{"compound": "fluorinated monoclinic HfO2(-111), with 18.3 F per nm²", "system": "one impact of a neutral 75 eV Ar atom, incident along the normal, aimed at a point 0.1 Å from the highest atom, which is F, on a line that passes 0.08 Å from F 1.8 Å above the top and 0.69 Å from Hf at the top, slab at 0 K", "method": "RPBE molecular dynamics", "remark": "not checked against measurements; the slab relaxed to another structure in this functional; one trajectory, not a mean", "Ar projectile depth at deepest penetration (from the topmost host atom, positive downward) [angstrom]": -1.20, "highest recoil energy among substrate atoms [eV]": 44.91}
{"compound": "pristine Mo(110)", "system": "one impact of a neutral 35 eV Ar atom, incident along the normal, aimed at a point 0.1 Å from the highest Mo atom, on a line that passes 0.10 Å from Mo at the top and 1.47 Å from Mo 2.1 Å below the top, slab at 0 K", "method": "r²SCAN molecular dynamics", "remark": "one trajectory, not a mean", "Ar projectile depth at deepest penetration (from the topmost host atom, positive downward) [angstrom]": -1.30, "r_min(projectile–Mo) over the trajectory [angstrom]": 1.43, "maximum Mo recoil energy in the slab [eV]": 23.40}